According to PBEsol, a (001)-oriented slab of PbCl2 (lead dichloride) (film thickness ~9 Å) has a CBM depth below vacuum of 3.43 eV.
At the TASK level, K3Cd3OCl8 (space group P1, no. 1) (dopants far apart) shows a total spin moment ms of the cell of 2 μB and a highest spin moment of any atom of 0.789 μB.
At the r2SCAN level, a neutral missing tin atom (v_{Sn}) in Ca2ZnSn (space group P4/mmm, no. 123) (32-atom supercell) shows a density of electronic states g(E) within roughly 0.4 eV on either side of the Fermi level of 0.442 states/eV per atom.
At the HSE06 level, N substituting for C in Y2CSe (space group P63/mmc) (1 in 8) shows a ΔE_sub of -2.36 eV.
At the PBEsol level, the SrGeTeO6(11-20) surface (space group P312, no. 149) (slab thickness = 7.6 Å) shows a CBM depth below vacuum of 5.27 eV.
According to PBEsol, substitutional selenium on the boron site (Se_{B}) (9-fold site) in Nb3B4 (space group C2/m, no. 12) (1/20 substitution) has a density of electronic states g(E) within roughly 0.4 eV on either side of the Fermi level of 0.337 states/eV per atom.
At the HSE06 level, Zr substituting for Ca in CaAg2 (space group Imma) (1 in 8) (remark: doubtful) shows a ΔE_sub of 1.94 eV.
According to r2SCAN, Au substituting for Pt in PtAg3 (space group Pm-3m) (1 in 8) has an a-axis lattice constant of 4.057 Å, an average distance from the dopant site to its 12 nearest neighbors of 2.887 Å and a relative change in volume per atom of 0.435 %.
According to optB88-vdW, the Mg2ZrIr3(010) surface (space group Cmmm, no. 65) (slab thickness = 13.4 Å) has a calculated electronic band gap of 0.00 eV.
At the PET-OMat-S (machine-learned potential) level, MnCo4Ni8 (space group C2/m, no. 12) shows a wavenumber of the lowest-lying optical phonon at the Brillouin zone centre (negative if imaginary) of 91.15 1/cm.
According to PBEsol, V substituting for Mn in Mn2Fe2Co (space group I4/mmm) (1 in 10) (remark: doubtful) has a density of electronic states g(E) within roughly 0.4 eV on either side of the Fermi level of 1.176 states/eV per atom, a spin polarization ratio near the Fermi energy of 17.43 %, a total spin moment ms of the cell of 41.92 μB and a highest spin moment of any atom of 2.552 μB.
According to r2SCAN, Sc3RuGa2AlZn2 (space group Amm2, no. 38) has a formation energy per atom of -0.56 eV/atom.
At the PBEsol level, the (001) surface of Pd2Au2AgCu2 (space group C2/m) (5.9 Å film) shows a work function Φ of 4.76 eV.
At the r2SCAN level, Au2Sn3 (space group R-3c, no. 167) shows an a-axis lattice constant of 7.287 Å, a c-axis length of 16.27 Å, a crystal density of 9.987 g/cm³, an average nearest-neighbour interatomic distance of 2.714 Å and a min. internuclear distance of 2.714 Å.
According to WC, Cs2Ga2AsPO (space group Cm, no. 8) (remark: doubtful) has an orientationally averaged effective hole mass (harmonic average) of 0.576 mₑ.
According to HSE06, CaInO2Cl (space group C2/m) has a calculated largest gap near EF of 4.366 eV and a calculated HOMO-LUMO gap of 4.366 eV.
According to r2SCAN, InGa3Al2N6 (space group P3m1, no. 156) has an a-axis lattice constant of 3.214 Å and a c-axis length of 15.76 Å.
At the PBEsol level, IrRuCo2Ni4Al8 (space group Fmm2, no. 42) shows a formation energy per atom of -0.69 eV/atom.
According to r2SCAN, the Cs2PdTe2(100) surface (space group Immm, no. 71) (slab thickness = 6.1 Å) has an average nearest-neighbour interatomic distance of 3.064 Å, a slab thickness between the outermost nuclei of 4.771 Å and a min. internuclear distance of 2.591 Å.
According to r2SCAN+rVV10, Au substituting for Ru in RuN2 (space group Pnnm) (1 in 8) has a ΔE_sub of 2.48 eV.
According to r2SCAN, substitutional titanium on the zirconium site (Ti_{Zr}) (15-fold site) in Zr5Ge3 (space group P63/mcm, no. 193) (1/20 substitution) has a ΔE_sub of 0.65 eV.
According to HSE06, the Y3PtZn3Si2(10-10) surface (space group P-62m, no. 189) (slab thickness = 17.6 Å) has a calculated electronic band gap of 0.00 eV.
According to PBEsol, substitutional antimony on the bismuth site (Sb_{Bi}) in BiTlF6 (space group R-3, no. 148) (1/4 substitution) (remark: doubtful: it relaxed to a cell whose proportions differ from the given one's by over 8%) has a ΔE_sub of 0.30 eV.
At the LDA level, substitutional chlorine on the selenium site (Cl_{Se}) (site 2 of 3) in Sn2GeS3Se3 (space group P3m1, no. 156) (1/12 substitution) shows a ΔE_sub of -1.40 eV.